Computed values

We ran DFT (r2SCAN) on a Zn atom (bonded to 4 O; to 5 O without the defect; 2.36 Å from the defect) at an O vacancy holding one H (charge +1; as H on metal; the missing O was bonded to 2 In and 2 Zn; nearest metals In at 1.9 Å, Zn at 2.0 Å, Zn at 2.4 Å, In at 2.6 Å and Ga at 3.5 Å) in amorphous In-Ga-Zn oxide (In:Ga:Zn = 5:1:3) (remark: such values missed their lab check; a learned potential made the glass) and found that its C_Q(⁶⁷Zn) is -18.9 MHz and its asymmetry parameter η of the electric field gradient tensor is 0.68.